Calculated properties

1. moissanite-6H (silicon carbide), started as P63mc (form 2): r2SCAN+D3(BJ) (remark: doubtful: it includes the strain energy of another functional's geometry) total-energy difference E − E_P3m1 -623.1 meV/atom